Formula & Space group & Method & Remark & Result \\
\hline
Ti2NbIn & P4/mmm & PET-OMat-S (machine-learned potential) & - & Voigt–Reuss–Hill shear modulus 39.19 GPa; Hill Young's modulus E$_{H}$ 104.4 GPa; elastic modulus C$_{11}$ 137.6 GPa; elastic modulus C$_{12}$ 99.67 GPa; elastic modulus C$_{13}$ 89.60 GPa; elastic modulus C$_{33}$ 109.8 GPa \\
Nb$_{3}$MoSi$_{2}$Ge$_{2}$ & Pmm2 & PET-OMAD-S (machine-learned potential) & doubtful: it relaxed to a cell whose proportions differ from the given one's by over 8% & Voigt–Reuss–Hill shear modulus 46.19 GPa; Hill Young's modulus E$_{H}$ 125.7 GPa; polycrystalline Poisson's ratio ν (Hill average) 0.361; aggregate compressional wave velocity V$_{P}$ 5.327 km s⁻¹; transverse sound velocity v$_{t}$ of the polycrystalline aggregate 2.485 km s⁻¹; Debye temperature from elastic constants 330.7 K \\
SrPb5Te6 & C2/m & PET-OMat-S (machine-learned potential) & - & Voigt–Reuss–Hill shear modulus 18.49 GPa; Hill Young's modulus E$_{H}$ 47.65 GPa; polycrystalline Poisson's ratio ν (Hill average) 0.289; aggregate compressional wave velocity V$_{P}$ 2.926 km s⁻¹; transverse sound velocity v$_{t}$ of the polycrystalline aggregate 1.595 km s⁻¹; Debye temperature from elastic constants 160.4 K \\
Sr$_{2}$Ni$_{2}$SiGe$_{5}$ & Amm2 & MACE-MPA-0 (machine-learned potential) & - & Voigt–Reuss–Hill shear modulus 38.67 GPa; Hill Young's modulus E$_{H}$ 98.99 GPa; highest zone-center phonon frequency of the computed cell 288.4 cm⁻¹; alloy formation enthalpy from the I4mm parent compounds SrNiSi$_{3}$ and SrNiGe$_{3}$ 5.435 meV per atom; polycrystalline Poisson's ratio ν (Hill average) 0.280; aggregate compressional wave velocity V$_{P}$ 4.634 km s⁻¹ \\
Li$_{3}$Nb$_{2}$VCo$_{3}$Al$_{3}$ & Imm2 & optPBE-vdW & - & Voigt–Reuss–Hill shear modulus 87.78 GPa; Hill Young's modulus E$_{H}$ 217.5 GPa; highest zone-center phonon frequency of the computed cell 521.4 cm⁻¹; polycrystalline Poisson's ratio ν (Hill average) 0.239; aggregate compressional wave velocity V$_{P}$ 6.800 km s⁻¹; transverse sound velocity v$_{t}$ of the polycrystalline aggregate 3.982 km s⁻¹ \\
Pb3S2Se & Cmcm & PET-OMAD-S (machine-learned potential) & - & Voigt–Reuss–Hill shear modulus 23.97 GPa; Hill Young's modulus E$_{H}$ 62.29 GPa; polycrystalline Poisson's ratio ν (Hill average) 0.300; aggregate compressional wave velocity V$_{P}$ 3.247 km s⁻¹; transverse sound velocity v$_{t}$ of the polycrystalline aggregate 1.737 km s⁻¹; Debye temperature from elastic constants 193.4 K \\
indium gallium aluminum antimonide In$_{3}$GaAlSb$_{5}$ & Imm2 & GGA-PBEsol & - & Voigt–Reuss–Hill shear modulus 23.51 GPa; Hill Young's modulus E$_{H}$ 60.27 GPa; polycrystalline Poisson's ratio ν (Hill average) 0.282; empirical-model Hv 3.550 GPa; aggregate compressional wave velocity V$_{P}$ 3.781 km s⁻¹; transverse sound velocity v$_{t}$ of the polycrystalline aggregate 2.085 km s⁻¹ \\
Al2SSe2 & Imm2 & PET-OMat-S (machine-learned potential) & - & Voigt–Reuss–Hill shear modulus 16.97 GPa; Hill Young's modulus E$_{H}$ 41.18 GPa; polycrystalline Poisson's ratio ν (Hill average) 0.213; aggregate compressional wave velocity V$_{P}$ 3.805 km s⁻¹; transverse sound velocity v$_{t}$ of the polycrystalline aggregate 2.298 km s⁻¹; Debye temperature from elastic constants 258.0 K \\
Ti5TaAu2 & P-4m2 & PET-OMat-S (machine-learned potential) & - & Voigt–Reuss–Hill shear modulus 77.47 GPa; Hill Young's modulus E$_{H}$ 197.7 GPa; elastic modulus C$_{11}$ 280.4 GPa; elastic modulus C$_{12}$ 82.44 GPa; elastic modulus C$_{13}$ 75.90 GPa; elastic modulus C$_{33}$ 292.5 GPa \\
Li$_{4}$CuNCl$_{2}$ & Immm & MACE-MPA-0+D3(BJ) (machine-learned potential) & - & Voigt–Reuss–Hill shear modulus 23.09 GPa; Hill Young's modulus E$_{H}$ 57.80 GPa; highest zone-center phonon frequency of the computed cell 780.6 cm⁻¹; polycrystalline Poisson's ratio ν (Hill average) 0.252; aggregate compressional wave velocity V$_{P}$ 5.345 km s⁻¹; transverse sound velocity v$_{t}$ of the polycrystalline aggregate 3.080 km s⁻¹ \\
Pb$_{3}$SSe$_{2}$ & P-3m1 & GGA-PBEsol & - & Voigt–Reuss–Hill shear modulus 30.99 GPa; Hill Young's modulus E$_{H}$ 78.41 GPa; elastic modulus C$_{11}$ 95.16 GPa; elastic modulus C$_{12}$ 28.50 GPa; elastic modulus C$_{13}$ 43.43 GPa \\
rock-salt CaTe & Fm-3m & PET-OMAD-S (machine-learned potential) & - & Voigt–Reuss–Hill shear modulus 25.65 GPa; Hill Young's modulus E$_{H}$ 63.93 GPa; elastic modulus C$_{11}$ 95.42 GPa; elastic modulus C$_{12}$ 15.30 GPa; elastic modulus C$_{44}$ 18.88 GPa; polycrystalline Poisson's ratio ν (Hill average) 0.246 \\
TaSbO$_{5}$ & P4/nmm & GGA-PBEsol & - & Voigt–Reuss–Hill shear modulus 46.46 GPa; Hill Young's modulus E$_{H}$ 124.6 GPa; elastic modulus C$_{11}$ 185.2 GPa; elastic modulus C$_{12}$ 116.9 GPa; elastic modulus C$_{13}$ 79.55 GPa \\
PoSe$_{2}$ & C2/m & PET-MAD-S 1.6+D3(BJ) (machine-learned potential) & - & Voigt–Reuss–Hill shear modulus 10.34 GPa; Hill Young's modulus E$_{H}$ 27.41 GPa; polycrystalline Poisson's ratio ν (Hill average) 0.325 \\
titanium yttrium nitride TiY$_{3}$N$_{4}$ & Pm & PET-OMAD-S (machine-learned potential) & - & Voigt–Reuss–Hill shear modulus 45.58 GPa; Hill Young's modulus E$_{H}$ 123.2 GPa; polycrystalline Poisson's ratio ν (Hill average) 0.351; aggregate compressional wave velocity V$_{P}$ 6.297 km s⁻¹; transverse sound velocity v$_{t}$ of the polycrystalline aggregate 3.017 km s⁻¹; Debye temperature from elastic constants 406.3 K \\
SiCO4 & P1 & GGA-PBEsol & - & Voigt–Reuss–Hill shear modulus 38.72 GPa; Hill Young's modulus E$_{H}$ 97.62 GPa; highest zone-center phonon frequency of the computed cell 1218 cm⁻¹; alloy formation enthalpy from the P1 parent compounds SiO$_{2}$ and CO$_{2}$ 28.06 meV per atom; polycrystalline Poisson's ratio ν (Hill average) 0.260; aggregate compressional wave velocity V$_{P}$ 7.018 km s⁻¹ \\